r2SCAN meta-GGA predicts that hexagonal C40 TiSi₂ (10-11) has a surface energy of 1.60 J/m2.
r2SCAN meta-GGA gives monoclinic C5 Ti6 (C2/m) a bulk elastic modulus of 215 GPa.
a hydrogen-like model (on r²SCAN+rVV10's band mass) predicts that the Lu_Zr defect in 1T-ZrS₂ (remark: a hydrogen-like estimate) has a defect acceptor level above the valence band edge of 0.02 eV and a deepest defect energy level (above the VBM or below the CBM, whichever is closer) of 0.02 eV.
r²SCAN+U+rVV10 predicts that tetragonal Bi2 Ni1 O6 (110) (P4₂/mnm) has a surface energy of 1.15 J/m2.